DFT results

Task: estimate the transition-state theory on r2SCAN+rVV10 (no better than guessing on published processes) result for the initial uptake of triethylaluminium with no inhibitor on Cu(111) (clean) vs. a-SiO2 (4.1 OH nm⁻²) (precursor pressure of 10 Pa) (remark: this method missed its lab check on sticking probabilities; first steps on ideal surfaces, not a film's selectivity; one patch of a glass that a learned potential made; the slab has a lower form; this approach missed its lab check on selectivity; uptake on Cu(111) may be too high).
Answer: log10 of the uptake rate on Cu(111) over that on SiO2 (150 °C) 0.0, log10 of the uptake rate on Cu(111) over that on SiO2 (250 °C) -0.1 and log10 of the uptake rate on Cu(111) over that on SiO2 (350 °C) -0.5